r²SCAN predicts that Ag3GeCl2F6 (C2/m) has a density of electronic states at εF of 0.30 per eV per atom. r²SCAN predicts that orthorhombic In4 Y3 (Immm) has a density of electronic states at εF of 0.50 per eV per atom. r²SCAN predicts that monoclinic Cu1 Hf2 P1 (P2_1/m) has a density of electronic states at εF of 0.51 per eV per atom. r²SCAN predicts that tetragonal P3 Pd4 Y2 (I-4m2) has a density of electronic states at εF of 0.20 per eV per atom. r²SCAN gives Sc2Pd (Pnma) a density of electronic states at εF of 1.07 per eV per atom. r²SCAN predicts that monoclinic Ga1 La1 Ni1 (P2_1/c) has a density of electronic states at εF of 0.46 per eV per atom. r²SCAN gives Ca2MgRh4Ge3 (P-4m2) a density of electronic states at εF of 0.37 per eV per atom. r²SCAN gives TiVFe (Cmcm) a density of electronic states at εF of 0.59 per eV per atom.